Calculated properties

- LaNb7O12 (P21/c): r²SCAN volume 12.5 Å³/atom
- cubic VTc$_{2}$Si (Fm$\bar{3}$m, #225): PBEsol phonon-limited resistivity at 300 K along the best direction 14.34 μΩ cm, ratio of the highest to the lowest resistivity by direction 1.00, phonon-limited resistivity at 77 K by Ziman's formula 1.50 μΩ cm, rise of the phonon-limited resistivity with temperature at 300 K 0.387 % per K, Drude lifetime of the electrons at 300 K 13.3 fs, plasma energy in PBEsol 5.07 eV
- Ag6Au7 (R-3m), (11-20) surface: r²SCAN surface energy 0.87 J/m2
- tetragonal Ag$_{2}$InGaS$_{4}$ (I$\bar{4}$, #82): r²SCAN formation energy -0.60 eV/atom
- tetragonal ordered FeGa$_{0.25}$Al$_{0.75}$ (112) (I4/mmm, #139): r²SCAN surface energy 1.86 J/m2
- KLuO2 (R-3m), (10-14) surface: r²SCAN surface energy 0.70 J/m2
- Sc3GeN (P4/mbm): PBEsol net magnetic moment 0.00 μB/atom
- orthorhombic GeS$_{2}$ (Fdd2, #43): r²SCAN lattice thermal conductivity along a at 300 K by the Boltzmann equation in r2SCAN 1.24 W/(m K), lattice thermal conductivity along b at 300 K by the Boltzmann equation in r2SCAN 0.96 W/(m K), lattice thermal conductivity along c at 300 K by the Boltzmann equation in r2SCAN 0.53 W/(m K), free path beyond which half of the heat is carried at 300 K by the Boltzmann equation in r2SCAN 8.7 nm, mean lattice thermal conductivity with one isotope of each element at 300 K by the Boltzmann equation in r2SCAN 0.93 W/(m K), share of the heat-carrying phonons' scattering that is by four-phonon collisions at 300 K by the Boltzmann equation in r2SCAN 39.0 %
- tetragonal BaCuSi$_{2}$O$_{6}$ (I4/mmm, #139): r²SCAN bulk modulus 86 GPa
- L12 FeNi$_{3}$, j: 0.6, double counting: fixed, bands: r2scan, kelvin: 600: r2SCAN+DMFT at 600 K with J = 0.6 eV and a fixed double counting, paramagnetic, with an assumed rate for phonons paramagnet's resistivity at 600 K by DMFT 73 μΩ cm, paramagnet's Seebeck coefficient at 600 K by DMFT 1 μV/K
- cinnabar-type HgSe (P3$_{2}$21, #154): AMSET without the carriers' screening of phonons (r2SCAN's bands fitted to HSE06's, with spin-orbit coupling) share of polar phonons in the pure crystal's scattering of electrons at 600 K 98 %, ratio of the best axis's peak power factor with electrons at 600 K by AMSET to the worst axis's at that doping 1.2, peak power factor with electrons at 600 K by AMSET along the best axis 7.5 μW/(cm K²), conductivity with 10¹⁹ electrons per cm³ at 600 K by AMSET 48 S/cm, mobility with 10¹⁹ electrons per cm³ at 600 K by AMSET 30 cm²/(V s)
- MgFeGaO4 (Imma): r2SCAN+U density 4.78 g/cm³, energy above competing phases 38 meV/atom
- BiGaTeO6 (P312): r²SCAN lattice thermal conductivity in its best direction at 300 K by the Boltzmann equation in r2SCAN 5.93 W/(m K), rise in the lattice thermal conductivity in r2SCAN at 300 K with one isotope of each element 0.44 %
- ilmenite-type TiSnO3 (R-3): HSE06+D3 calculated least direct gap 2.21 eV, density 4.88 g/cm³, energy above competing phases 44 meV/atom
- K2NaCl3 (P-3m1): HSE06 volume 28.6 Å³/atom
- Sr3SnN3 (R-3): r²SCAN density 4.79 g/cm³, energy above competing phases 33 meV/atom, cohesive energy 3.96 eV/atom